Relaxed structures from a DFT study of atomic Cl adsorbed on Si-terminated MnP-type RhSi(011) (axes b < a < c) precovered with 15.2 F per nm²

They can include metastable forms and reference structures, such as a clean host or a free molecule. Learned potentials proposed many of the starting structures, and made any amorphous part.

A slab (F24Rh48Si48), relaxed in rev-vdW-DF2 with the first 48 atoms held:
120
Lattice="13.2151 0 0 -5.5688 11.9845 0 0 0 22.5" pbc="T T F"
Si 12.645 1.027 6
Si 5.431 1.414 6
Si 7.949 4.023 6
Si 0.735 4.41 6
Si 3.253 7.019 6
Si 9.255 7.406 6
Si -1.443 10.016 6
Si 4.559 10.403 6
Rh 10.353 0.718 6.726
Rh 1.421 2.201 6.726
Rh 5.657 3.714 6.726
Rh 9.94 5.197 6.726
Rh 0.961 6.71 6.726
Rh 5.244 8.194 6.726
Rh -3.735 9.707 6.726
Rh 0.548 11.19 6.726
Rh 3.475 0.243 6.992
Rh 7.711 1.756 6.992
Rh -1.221 3.239 6.992
Rh 3.015 4.752 6.992
Rh 7.298 6.235 6.992
Rh -1.681 7.748 6.992
Rh 2.602 9.231 6.992
Rh 6.838 10.744 6.992
Si 3.701 2.543 7.718
Si 9.702 2.93 7.718
Si -0.995 5.539 7.718
Si 5.006 5.926 7.718
Si 7.524 8.535 7.718
Si 0.31 8.922 7.718
Si 2.828 11.531 7.718
Si -4.386 11.918 7.718
Si 0.161 2.173 8.795
Si 6.162 2.559 8.795
Si 8.68 5.169 8.795
Si 1.466 5.556 8.795
Si 3.984 8.165 8.795
Si -3.23 8.552 8.795
Si -0.712 11.161 8.795
Si 5.289 11.548 8.795
Rh 6.848 0.35 9.521
Rh 11.084 1.863 9.521
Rh 2.152 3.346 9.521
Rh 6.388 4.859 9.521
Rh -2.544 6.343 9.521
Rh 1.692 7.856 9.521
Rh 5.975 9.339 9.521
Rh -3.004 10.852 9.521
Rh 4.234 1.387 9.773
Rh 8.442 2.938 9.788
Rh -0.477 4.39 9.766
Rh 3.754 5.914 9.801
Rh 8.045 7.381 9.764
Rh -0.941 8.921 9.79
Rh 3.354 10.39 9.818
Rh 7.577 11.915 9.774
Si 9.1 0.753 10.508
Si 1.97 1.087 10.494
Si 4.462 3.709 10.5
Si 10.451 4.122 10.475
Si -0.261 6.726 10.502
Si 5.772 7.091 10.502
Si 8.243 9.684 10.531
Si 1.082 10.06 10.501
Si 5.578 0.322 11.602
Si 11.621 0.646 11.588
Si 0.754 3.386 11.65
Si -2.419 9.675 11.577
Si 6.93 3.675 11.67
Si 9.349 6.391 11.672
Si 2.288 6.518 11.685
Si 4.573 9.273 11.661
Rh 11.672 2.936 12.092
Rh 2.856 4.266 12.149
Rh 6.631 10.345 12.124
Rh 7.069 5.947 12.155
Rh -1.868 7.397 12.161
Rh 2.276 8.742 12.207
Rh 3.164 0.074 12.321
Rh 0.619 1.135 12.32
Rh 5.038 2.469 12.349
Rh 4.151 11.555 12.35
Rh 7.735 1.472 12.367
Rh 9.158 4.097 12.369
Rh 0.254 5.597 12.392
Rh 4.547 7.082 12.436
Rh -0.252 10.084 12.376
Rh 8.788 8.666 12.582
F 2.299 10.873 13.715
Si -3.415 10.467 13.834
Si 9.367 1.869 14.147
F 10.918 2.55 14.137
Si 2.754 1.421 14.248
Si 6.821 0.175 14.333
F 3.294 2.988 14.255
F 10.115 5.164 14.336
Si 6.472 5.322 14.334
Si -1.975 6.379 14.27
Si 7.11 8.96 14.307
F 5.774 8.023 14.412
F 0.074 10.984 14.428
F 1.166 1.79 14.511
F 4.873 5.579 14.536
Si 2.102 8.023 14.459
F 6.349 10.413 14.459
F 9.954 0.397 14.596
F 5.697 1.383 14.574
F 6.567 3.771 14.719
F -0.632 5.52 14.672
F 2.262 6.455 14.788
F -2.32 9.852 14.824
F 0.603 8.346 14.941
F -4.444 11.175 14.859
F 8.853 2.582 15.469
F 7.241 6.042 15.529
F 3.09 8.762 15.464
F -2.31 7.209 15.578
F 3.235 0.872 15.655
F 7.836 8.728 15.7
F 7.495 0.199 15.775

A slab (F24Rh48Si48), relaxed in rev-vdW-DF2 with the first 48 atoms held:
120
Lattice="13.2151 0 0 -5.5688 11.9845 0 0 0 22.5" pbc="T T F"
Si 12.645 1.027 6
Si 5.431 1.414 6
Si 7.949 4.023 6
Si 0.735 4.41 6
Si 3.253 7.019 6
Si 9.255 7.406 6
Si -1.443 10.016 6
Si 4.559 10.403 6
Rh 10.353 0.718 6.726
Rh 1.421 2.201 6.726
Rh 5.657 3.714 6.726
Rh 9.94 5.197 6.726
Rh 0.961 6.71 6.726
Rh 5.244 8.194 6.726
Rh -3.735 9.707 6.726
Rh 0.548 11.19 6.726
Rh 3.475 0.243 6.992
Rh 7.711 1.756 6.992
Rh -1.221 3.239 6.992
Rh 3.015 4.752 6.992
Rh 7.298 6.235 6.992
Rh -1.681 7.748 6.992
Rh 2.602 9.231 6.992
Rh 6.838 10.744 6.992
Si 3.701 2.543 7.718
Si 9.702 2.93 7.718
Si -0.995 5.539 7.718
Si 5.006 5.926 7.718
Si 7.524 8.535 7.718
Si 0.31 8.922 7.718
Si 2.828 11.531 7.718
Si -4.386 11.918 7.718
Si 0.161 2.173 8.795
Si 6.162 2.559 8.795
Si 8.68 5.169 8.795
Si 1.466 5.556 8.795
Si 3.984 8.165 8.795
Si -3.23 8.552 8.795
Si -0.712 11.161 8.795
Si 5.289 11.548 8.795
Rh 6.848 0.35 9.521
Rh 11.084 1.863 9.521
Rh 2.152 3.346 9.521
Rh 6.388 4.859 9.521
Rh -2.544 6.343 9.521
Rh 1.692 7.856 9.521
Rh 5.975 9.339 9.521
Rh -3.004 10.852 9.521
Rh 8.031 7.365 9.739
Rh 4.226 1.385 9.771
Rh 8.442 2.942 9.796
Rh -0.463 4.402 9.775
Rh 3.761 5.915 9.783
Rh -0.944 8.923 9.79
Rh 3.359 10.397 9.816
Rh 7.561 11.914 9.792
Si 9.1 0.755 10.544
Si 1.956 1.069 10.489
Si 4.473 3.707 10.496
Si 10.468 4.107 10.475
Si -0.254 6.73 10.505
Si 5.761 7.104 10.524
Si 8.251 9.693 10.499
Si 1.089 10.068 10.5
Si 5.556 0.314 11.58
Si 11.575 0.631 11.636
Si 0.846 3.296 11.612
Si 2.332 6.595 11.649
Si -2.46 9.626 11.565
Si 6.901 3.701 11.686
Si 9.323 6.429 11.652
Si 4.606 9.309 11.671
Rh 2.892 4.328 12.126
Rh -1.816 7.377 12.149
Rh 11.748 3.08 12.155
Rh 7.036 5.972 12.177
Rh 2.257 8.807 12.21
Rh 6.636 10.333 12.171
Rh 3.145 0.077 12.319
Rh 0.572 1.086 12.321
Rh 5.023 2.451 12.349
Rh 9.139 4.123 12.324
Rh 0.295 5.45 12.35
Rh 7.688 1.456 12.369
Rh -0.285 10.097 12.352
Rh 4.097 11.545 12.409
Rh 4.541 7.139 12.469
Rh 8.823 8.736 12.496
Si -3.483 10.518 13.813
F 2.149 10.847 13.805
Si -1.527 5.057 13.962
F 10.811 2.272 14.062
Si 2.725 1.445 14.224
Si 9.245 1.682 14.196
F 3.226 3.024 14.226
Si 6.702 0.208 14.346
F 10.084 4.793 14.305
F -1.642 6.689 14.323
Si 1.724 7.943 14.346
Si 6.298 5.455 14.355
F 1.378 6.332 14.438
Si 6.46 9.507 14.363
F -0.116 11.106 14.416
F 5.644 1.501 14.536
F 1.127 1.782 14.478
F 4.659 5.632 14.461
F 5.297 8.357 14.502
F 9.751 0.251 14.796
F 6.461 3.92 14.779
F 0.328 8.566 14.829
F -2.459 9.773 14.8
F -4.534 11.174 14.848
F 7.75 8.645 14.867
F -0.794 4.454 15.242
F 8.762 2.561 15.427
F 2.752 8.17 15.533
F 3.202 0.905 15.636
F 6.886 6.25 15.6
F 6.117 10.493 15.557
F 7.299 0.231 15.823

A slab (F24Rh48Si48), relaxed in rev-vdW-DF2 with the first 48 atoms held:
120
Lattice="13.2151 0 0 -5.5688 11.9845 0 0 0 22.5" pbc="T T F"
Si 12.645 1.027 6
Si 5.431 1.414 6
Si 7.949 4.023 6
Si 0.735 4.41 6
Si 3.253 7.019 6
Si 9.255 7.406 6
Si -1.443 10.016 6
Si 4.559 10.403 6
Rh 10.353 0.718 6.726
Rh 1.421 2.201 6.726
Rh 5.657 3.714 6.726
Rh 9.94 5.197 6.726
Rh 0.961 6.71 6.726
Rh 5.244 8.194 6.726
Rh -3.735 9.707 6.726
Rh 0.548 11.19 6.726
Rh 3.475 0.243 6.992
Rh 7.711 1.756 6.992
Rh -1.221 3.239 6.992
Rh 3.015 4.752 6.992
Rh 7.298 6.235 6.992
Rh -1.681 7.748 6.992
Rh 2.602 9.231 6.992
Rh 6.838 10.744 6.992
Si 3.701 2.543 7.718
Si 9.702 2.93 7.718
Si -0.995 5.539 7.718
Si 5.006 5.926 7.718
Si 7.524 8.535 7.718
Si 0.31 8.922 7.718
Si 2.828 11.531 7.718
Si -4.386 11.918 7.718
Si 0.161 2.173 8.795
Si 6.162 2.559 8.795
Si 8.68 5.169 8.795
Si 1.466 5.556 8.795
Si 3.984 8.165 8.795
Si -3.23 8.552 8.795
Si -0.712 11.161 8.795
Si 5.289 11.548 8.795
Rh 6.848 0.35 9.521
Rh 11.084 1.863 9.521
Rh 2.152 3.346 9.521
Rh 6.388 4.859 9.521
Rh -2.544 6.343 9.521
Rh 1.692 7.856 9.521
Rh 5.975 9.339 9.521
Rh -3.004 10.852 9.521
Rh 8.418 2.902 9.74
Rh 3.722 5.899 9.74
Rh -0.974 8.895 9.74
Rh 7.545 11.891 9.74
Rh 4.212 1.375 9.752
Rh -0.483 4.371 9.752
Rh 8.036 7.367 9.752
Rh 3.34 10.363 9.752
Si 9.118 0.712 10.512
Si 1.931 1.085 10.473
Si 4.422 3.708 10.512
Si 10.45 4.081 10.473
Si -0.274 6.704 10.512
Si 5.754 7.078 10.474
Si 8.245 9.701 10.511
Si 1.058 10.074 10.473
Si 5.527 0.379 11.604
Si 11.618 0.7 11.621
Si 0.831 3.376 11.605
Si 6.922 3.695 11.621
Si 9.35 6.372 11.605
Si 2.226 6.692 11.621
Si 4.654 9.368 11.605
Si -2.47 9.688 11.622
Rh 7.566 1.367 12.213
Rh 11.775 2.981 12.152
Rh 2.871 4.363 12.213
Rh 7.079 5.976 12.151
Rh -1.825 7.359 12.213
Rh 2.383 8.973 12.151
Rh 6.695 10.356 12.213
Rh -2.313 11.969 12.151
Rh 0.776 1.191 12.417
Rh 9.295 4.188 12.417
Rh 4.599 7.185 12.417
Rh -0.097 10.18 12.417
Rh 5.016 2.647 12.459
Rh 0.32 5.644 12.459
Rh 8.839 8.64 12.458
Rh 4.143 11.636 12.459
F 9.053 2.267 13.72
Si 2.164 2.605 13.718
F 4.357 5.263 13.72
Si -2.532 5.602 13.718
F -0.338 8.26 13.72
Si 5.989 8.598 13.718
F -5.035 11.255 13.721
Si 1.29 11.595 13.718
Si 10.241 1.05 14.415
F 3.44 1.869 14.431
F 11.361 2.268 14.363
Si 5.545 4.045 14.415
F -1.255 4.867 14.43
F 6.665 5.263 14.362
Si 0.851 7.042 14.415
F 7.264 7.861 14.43
F 1.971 8.261 14.361
Si -3.847 10.037 14.415
F 2.568 10.86 14.43
F -2.726 11.255 14.362
F 6.599 2.876 14.853
F 1.905 5.874 14.852
F -2.793 8.867 14.851
F 5.727 11.866 14.853
F 6.012 0.118 14.973
F 1.317 3.115 14.971
F 9.835 6.109 14.973
F 5.142 9.108 14.972
F 9.394 1.097 15.763
F 4.697 4.091 15.761
F 0.003 7.089 15.762
F 8.522 10.083 15.762

A slab (F24Rh48Si48), relaxed in rev-vdW-DF2 with the first 48 atoms held:
120
Lattice="13.2151 0 0 -5.5688 11.9845 0 0 0 22.5" pbc="T T F"
Si 12.645 1.027 6
Si 5.431 1.414 6
Si 7.949 4.023 6
Si 0.735 4.41 6
Si 3.253 7.019 6
Si 9.255 7.406 6
Si -1.443 10.016 6
Si 4.559 10.403 6
Rh 10.353 0.718 6.726
Rh 1.421 2.201 6.726
Rh 5.657 3.714 6.726
Rh 9.94 5.197 6.726
Rh 0.961 6.71 6.726
Rh 5.244 8.194 6.726
Rh -3.735 9.707 6.726
Rh 0.548 11.19 6.726
Rh 3.475 0.243 6.992
Rh 7.711 1.756 6.992
Rh -1.221 3.239 6.992
Rh 3.015 4.752 6.992
Rh 7.298 6.235 6.992
Rh -1.681 7.748 6.992
Rh 2.602 9.231 6.992
Rh 6.838 10.744 6.992
Si 3.701 2.543 7.718
Si 9.702 2.93 7.718
Si -0.995 5.539 7.718
Si 5.006 5.926 7.718
Si 7.524 8.535 7.718
Si 0.31 8.922 7.718
Si 2.828 11.531 7.718
Si -4.386 11.918 7.718
Si 0.161 2.173 8.795
Si 6.162 2.559 8.795
Si 8.68 5.169 8.795
Si 1.466 5.556 8.795
Si 3.984 8.165 8.795
Si -3.23 8.552 8.795
Si -0.712 11.161 8.795
Si 5.289 11.548 8.795
Rh 6.848 0.35 9.521
Rh 11.084 1.863 9.521
Rh 2.152 3.346 9.521
Rh 6.388 4.859 9.521
Rh -2.544 6.343 9.521
Rh 1.692 7.856 9.521
Rh 5.975 9.339 9.521
Rh -3.004 10.852 9.521
Rh 8.424 2.921 9.745
Rh 3.729 5.914 9.709
Rh 8.054 7.382 9.71
Rh -0.968 8.91 9.741
Rh 4.217 1.385 9.764
Rh -0.465 4.383 9.769
Rh 3.349 10.367 9.755
Rh 7.577 11.913 9.767
Si 5.76 7.068 10.44
Si 9.123 0.726 10.492
Si 1.935 1.125 10.515
Si 4.428 3.72 10.484
Si 10.466 4.084 10.476
Si -0.274 6.713 10.53
Si 8.242 9.696 10.517
Si 1.067 10.08 10.495
Si 5.518 0.401 11.622
Si 11.675 0.722 11.641
Si 9.45 6.396 11.607
Si -2.468 9.726 11.638
Si 0.889 3.362 11.719
Si 6.979 3.727 11.718
Si 2.275 6.721 11.655
Si 4.675 9.374 11.654
Rh 2.904 4.475 12.094
Rh 7.153 6.066 12.094
Rh 6.689 10.4 12.149
Rh 3.25 0.018 12.157
Rh 7.566 1.379 12.188
Rh 11.79 3.012 12.162
Rh -1.776 7.44 12.243
Rh 2.408 8.993 12.171
Rh 0.716 1.172 12.424
Rh 5.028 2.68 12.43
Rh 9.336 4.243 12.441
Rh 4.64 7.175 12.393
Rh 4.16 11.669 12.426
Rh 0.351 5.651 12.462
Rh 8.763 8.558 12.466
Rh -0.081 10.211 12.45
F 9.015 2.341 13.74
Si -2.445 5.635 13.738
Si 6.602 7.824 13.73
F -0.165 8.297 13.724
Si 1.321 11.634 13.729
F -5.075 11.23 13.786
Si 3.915 4.048 14.107
F -2.787 11.372 14.293
Si 10.152 1.069 14.404
F 11.325 2.231 14.393
Si 0.882 6.98 14.449
F 2.124 8.068 14.426
F 6.143 9.251 14.386
Si -3.839 10.05 14.366
F -1.269 4.827 14.527
F 2.489 10.805 14.509
F -2.615 9.011 14.719
F 6.064 0.299 14.943
F 4.692 5.223 14.87
F 9.926 6.264 14.942
F 5.557 11.82 14.854
F 1.78 5.689 14.957
F 6.954 6.999 15.061
F 3.377 3.085 15.26
F 6.774 3.236 15.447
F 9.276 1.12 15.744
F 0.009 7.116 15.776
F -4.575 9.988 15.777
F 8.997 3.961 16.491
Si 7.498 3.603 16.808
F 6.777 4.844 17.445
F 7.415 2.382 17.79

A slab (ClF24Rh48Si48), relaxed in rev-vdW-DF2 with the first 48 atoms held:
121
Lattice="13.2151 0 0 -5.5688 11.9845 0 0 0 22.5" pbc="T T F"
Si 12.645 1.027 6
Si 5.431 1.414 6
Si 7.949 4.023 6
Si 0.735 4.41 6
Si 3.253 7.019 6
Si 9.255 7.406 6
Si -1.443 10.016 6
Si 4.559 10.403 6
Rh 10.353 0.718 6.726
Rh 1.421 2.201 6.726
Rh 5.657 3.714 6.726
Rh 9.94 5.197 6.726
Rh 0.961 6.71 6.726
Rh 5.244 8.194 6.726
Rh -3.735 9.707 6.726
Rh 0.548 11.19 6.726
Rh 3.475 0.243 6.992
Rh 7.711 1.756 6.992
Rh -1.221 3.239 6.992
Rh 3.015 4.752 6.992
Rh 7.298 6.235 6.992
Rh -1.681 7.748 6.992
Rh 2.602 9.231 6.992
Rh 6.838 10.744 6.992
Si 3.701 2.543 7.718
Si 9.702 2.93 7.718
Si -0.995 5.539 7.718
Si 5.006 5.926 7.718
Si 7.524 8.535 7.718
Si 0.31 8.922 7.718
Si 2.828 11.531 7.718
Si -4.386 11.918 7.718
Si 0.161 2.173 8.795
Si 6.162 2.559 8.795
Si 8.68 5.169 8.795
Si 1.466 5.556 8.795
Si 3.984 8.165 8.795
Si -3.23 8.552 8.795
Si -0.712 11.161 8.795
Si 5.289 11.548 8.795
Rh 6.848 0.35 9.521
Rh 11.084 1.863 9.521
Rh 2.152 3.346 9.521
Rh 6.388 4.859 9.521
Rh -2.544 6.343 9.521
Rh 1.692 7.856 9.521
Rh 5.975 9.339 9.521
Rh -3.004 10.852 9.521
Rh 8.047 7.362 9.743
Rh -0.964 8.908 9.724
Rh 7.548 11.883 9.724
Rh 4.234 1.411 9.794
Rh 8.445 2.927 9.789
Rh -0.471 4.392 9.79
Rh 3.719 5.868 9.758
Rh 3.353 10.401 9.81
Si 9.102 0.742 10.513
Si 1.934 1.105 10.463
Si 10.484 4.083 10.506
Si -0.284 6.714 10.458
Si 5.758 7.069 10.463
Si 8.246 9.698 10.463
Si 1.047 10.083 10.496
Si 4.424 3.731 10.567
Si 5.552 0.41 11.619
Si 11.651 0.635 11.556
Si 0.823 3.42 11.646
Si 6.955 3.676 11.615
Si 2.295 6.676 11.568
Si 4.615 9.336 11.613
Si -2.465 9.728 11.621
Si 9.421 6.352 11.657
Rh 11.768 2.901 12.144
Rh 7.092 5.966 12.133
Rh 3.274 0.01 12.162
Rh -1.764 7.509 12.157
Rh 2.328 8.938 12.168
Rh 6.72 10.303 12.178
Rh 7.573 1.341 12.265
Rh 0.812 1.187 12.409
Rh 9.254 4.167 12.446
Rh 2.86 4.405 12.397
Rh 0.35 5.732 12.414
Rh 4.591 7.139 12.404
Rh 8.85 8.607 12.384
Rh -0.145 10.186 12.449
Rh 4.166 11.543 12.374
Rh 5.076 2.653 12.537
Cl 0.279 8.035 13.636
F 9.453 2.057 13.685
Si 2.295 2.475 13.711
Si 6.067 8.519 13.653
F -5.12 11.22 13.734
Si 1.265 11.624 13.768
F 11.669 2.324 14.292
F 3.551 1.698 14.413
Si 10.12 5.039 14.436
F -1.562 5.552 14.368
F 7.208 7.583 14.359
Si -3.879 9.942 14.351
F 2.462 10.691 14.384
F -2.805 11.198 14.363
F 10.558 0.039 14.511
Si 5.99 3.664 14.452
F 5.675 5.257 14.502
F 7.593 3.705 14.649
Si 2.636 5.308 14.565
F 3.284 6.799 14.627
F -2.752 8.803 14.754
F 5.331 9.164 14.919
F 1.365 2.767 14.995
F 6.031 0.099 15.071
Si 10.379 1.553 15.136
F 1.126 5.539 15.061
F 9.321 6.224 15.123
F 10.156 3.896 15.583
F 8.475 9.876 15.689
F 5.496 2.993 15.794
F 3.335 4.556 15.78
F 8.963 1.481 15.892
F 11.297 1.501 16.442

A slab (ClF24Rh48Si48), relaxed in rev-vdW-DF2 with the first 48 atoms held:
121
Lattice="13.2151 0 0 -5.5688 11.9845 0 0 0 22.5" pbc="T T F"
Si 12.645 1.027 6
Si 5.431 1.414 6
Si 7.949 4.023 6
Si 0.735 4.41 6
Si 3.253 7.019 6
Si 9.255 7.406 6
Si -1.443 10.016 6
Si 4.559 10.403 6
Rh 10.353 0.718 6.726
Rh 1.421 2.201 6.726
Rh 5.657 3.714 6.726
Rh 9.94 5.197 6.726
Rh 0.961 6.71 6.726
Rh 5.244 8.194 6.726
Rh -3.735 9.707 6.726
Rh 0.548 11.19 6.726
Rh 3.475 0.243 6.992
Rh 7.711 1.756 6.992
Rh -1.221 3.239 6.992
Rh 3.015 4.752 6.992
Rh 7.298 6.235 6.992
Rh -1.681 7.748 6.992
Rh 2.602 9.231 6.992
Rh 6.838 10.744 6.992
Si 3.701 2.543 7.718
Si 9.702 2.93 7.718
Si -0.995 5.539 7.718
Si 5.006 5.926 7.718
Si 7.524 8.535 7.718
Si 0.31 8.922 7.718
Si 2.828 11.531 7.718
Si -4.386 11.918 7.718
Si 0.161 2.173 8.795
Si 6.162 2.559 8.795
Si 8.68 5.169 8.795
Si 1.466 5.556 8.795
Si 3.984 8.165 8.795
Si -3.23 8.552 8.795
Si -0.712 11.161 8.795
Si 5.289 11.548 8.795
Rh 6.848 0.35 9.521
Rh 11.084 1.863 9.521
Rh 2.152 3.346 9.521
Rh 6.388 4.859 9.521
Rh -2.544 6.343 9.521
Rh 1.692 7.856 9.521
Rh 5.975 9.339 9.521
Rh -3.004 10.852 9.521
Rh 4.23 1.403 9.724
Rh -0.469 4.396 9.746
Rh 3.711 5.868 9.705
Rh -0.96 8.905 9.713
Rh 8.439 2.926 9.78
Rh 8.07 7.411 9.775
Rh 3.341 10.386 9.796
Rh 7.542 11.87 9.769
Si -0.267 6.697 10.446
Si 5.772 7.071 10.41
Si 9.112 0.736 10.521
Si 1.895 1.166 10.497
Si 4.415 3.708 10.492
Si 10.51 4.089 10.491
Si 1.041 10.084 10.528
Si 8.252 9.72 10.553
Si 5.585 0.346 11.595
Si 11.634 0.543 11.627
Si 6.936 3.68 11.615
Si 2.235 6.569 11.579
Si 4.559 9.271 11.585
Si -2.484 9.741 11.643
Si 9.403 6.386 11.656
Rh 3.309 0.026 12.035
Rh 2.728 4.32 12.059
Rh 7.083 5.978 12.099
Rh -1.781 7.505 12.09
Rh 11.652 2.804 12.169
Rh 2.3 8.835 12.159
Rh 7.572 1.329 12.252
Rh 4.549 7.043 12.303
Rh 6.66 10.22 12.345
Rh 0.722 0.923 12.441
Rh 5.042 2.622 12.439
Rh 9.232 4.181 12.401
Rh 4.111 11.478 12.373
Rh 0.301 5.644 12.478
Rh 8.865 8.602 12.451
Rh -0.147 10.142 12.475
Si 0.69 3.236 12.775
Si 5.841 8.392 13.712
F 9.077 2.181 13.799
Si 1.229 11.587 13.764
Si 2.617 0.904 14.009
Cl -1.112 8.494 14.128
F -1.541 5.287 14.337
F 5.107 5.315 14.326
F 3.113 2.409 14.382
F 11.293 2.415 14.364
F 0.629 3.419 14.404
Si 5.699 3.804 14.368
Si 10.067 5.109 14.374
F 1.909 7.994 14.372
Si 1.298 6.469 14.451
F 7.03 7.57 14.466
F 2.392 10.739 14.508
Si 7.432 10.674 14.51
F 10.236 0.131 14.585
F 7.263 4.115 14.626
F -4.305 10.005 14.644
F -0.053 0.27 14.83
F 2.603 5.595 14.786
F 9.516 6.519 14.883
F 4.778 8.714 14.869
F 5.956 0.228 14.979
Si 10.037 1.638 15.214
F 2.634 0.216 15.44
F 9.812 4.125 15.625
F 5.229 3.158 15.735
F 0.454 6.444 15.793
F 6.698 10.167 15.827
F 8.63 1.586 15.986
F 10.955 1.609 16.522

A slab (ClF24Rh48Si48), relaxed in rev-vdW-DF2 with the first 48 atoms held:
121
Lattice="13.2151 0 0 -5.5688 11.9845 0 0 0 22.5" pbc="T T F"
Si 12.645 1.027 6
Si 5.431 1.414 6
Si 7.949 4.023 6
Si 0.735 4.41 6
Si 3.253 7.019 6
Si 9.255 7.406 6
Si -1.443 10.016 6
Si 4.559 10.403 6
Rh 10.353 0.718 6.726
Rh 1.421 2.201 6.726
Rh 5.657 3.714 6.726
Rh 9.94 5.197 6.726
Rh 0.961 6.71 6.726
Rh 5.244 8.194 6.726
Rh -3.735 9.707 6.726
Rh 0.548 11.19 6.726
Rh 3.475 0.243 6.992
Rh 7.711 1.756 6.992
Rh -1.221 3.239 6.992
Rh 3.015 4.752 6.992
Rh 7.298 6.235 6.992
Rh -1.681 7.748 6.992
Rh 2.602 9.231 6.992
Rh 6.838 10.744 6.992
Si 3.701 2.543 7.718
Si 9.702 2.93 7.718
Si -0.995 5.539 7.718
Si 5.006 5.926 7.718
Si 7.524 8.535 7.718
Si 0.31 8.922 7.718
Si 2.828 11.531 7.718
Si -4.386 11.918 7.718
Si 0.161 2.173 8.795
Si 6.162 2.559 8.795
Si 8.68 5.169 8.795
Si 1.466 5.556 8.795
Si 3.984 8.165 8.795
Si -3.23 8.552 8.795
Si -0.712 11.161 8.795
Si 5.289 11.548 8.795
Rh 6.848 0.35 9.521
Rh 11.084 1.863 9.521
Rh 2.152 3.346 9.521
Rh 6.388 4.859 9.521
Rh -2.544 6.343 9.521
Rh 1.692 7.856 9.521
Rh 5.975 9.339 9.521
Rh -3.004 10.852 9.521
Rh 4.218 1.369 9.734
Rh 3.725 5.887 9.724
Rh -0.967 8.889 9.734
Rh 7.534 11.873 9.738
Rh 8.438 2.932 9.787
Rh -0.477 4.385 9.791
Rh 8.057 7.395 9.793
Rh 3.356 10.399 9.813
Si 1.927 1.085 10.441
Si 9.113 0.741 10.496
Si 4.428 3.7 10.485
Si 10.461 4.104 10.534
Si -0.288 6.733 10.49
Si 5.767 7.074 10.463
Si 8.255 9.728 10.516
Si 1.047 10.074 10.515
Si 5.504 0.317 11.605
Si 11.648 0.661 11.591
Si 0.802 3.351 11.628
Si 9.367 6.37 11.632
Si 2.259 6.647 11.578
Si 4.671 9.328 11.585
Si -2.392 9.661 11.631
Si 6.946 3.685 11.657
Rh 2.378 8.901 12.14
Rh -2.349 11.921 12.127
Rh 7.532 1.302 12.191
Rh 11.743 2.946 12.158
Rh 2.88 4.323 12.175
Rh 7.071 5.971 12.176
Rh -1.811 7.416 12.158
Rh 6.774 10.385 12.315
Rh 0.755 1.123 12.37
Rh 5 2.61 12.417
Rh 0.332 5.653 12.417
Rh 4.616 7.153 12.396
Rh 8.883 8.617 12.38
Rh 4.163 11.526 12.366
Rh 9.243 4.225 12.502
Rh -0.102 10.129 12.486
F 9.136 2.19 13.499
Si 2.325 2.447 13.595
Si 6.008 8.56 13.71
F 4.149 5.289 13.751
Si 1.263 11.63 13.78
F -2.779 6.809 14.125
F 11.419 2.4 14.208
F 10.353 0.248 14.349
F 3.357 1.346 14.283
Si 0.727 7.011 14.273
F 2.129 7.883 14.297
Si 5.409 4.002 14.379
F 6.445 5.294 14.362
F 2.453 10.712 14.398
Si 7.716 10.864 14.426
F 7.257 7.831 14.464
F -3.977 10.297 14.536
Si 10.033 5.186 14.602
Cl -0.569 8.694 14.641
F 0.257 0.469 14.696
F 6.541 2.924 14.844
F 1.656 3.103 14.89
F 4.984 8.923 14.887
F 5.956 0.087 15.035
Si 10.024 1.781 15.094
F -1.658 4.936 15.05
F 9.643 3.466 15.433
F 8.591 1.269 15.651
F 4.488 3.928 15.679
F 9.014 5.734 15.697
F 0.761 6.266 15.672
F 7.026 10.372 15.768
F 10.926 1.544 16.394
